Computed values

compound; space group; theory; energy width ΔE of the hyperbolic window [eV]; mean ε2 over 800–2500 nm (interband only, no Drude term)
orthorhombic Bi4 La5 Te1; Immm; r²SCAN+rVV10; 0.00; 2.7
tetragonal Ag1 Ba2 Ge4 Pt3; P-4m2; r2SCAN; 0.00; 34
orthorhombic Cu1 Ga1 Sr1 Zn2; Imm2; r2SCAN; 0.00; 36
monoclinic Al3 Au2 Mg2; C2/m; r2SCAN; 0.00; 37
tetragonal Co1 Fe1 Si2 Y2; P-4m2; r2SCAN; 0.00; 28
hexagonal Pt3 Yb5; P6_3/mcm; r2SCAN; 0.00; 39
tetragonal Ga2 Ir2 Sr1; P4/nmm; r2SCAN; 0.00; 31
tetragonal C1 In1 Ir1 La2; P4/mmm; r2SCAN; 0.00; 29
tetragonal Ba1 Sr3 Zn4; P4/mmm; r2SCAN; 0.00; 29
orthorhombic Hf1 Zr4; Imma; r2SCAN; 0.00; 44
orthorhombic In1 Nb3 Rh4; Pmma; r2SCAN; 0.00; 61
La4CoInTe; Cmcm; r2SCAN; 0.00; 28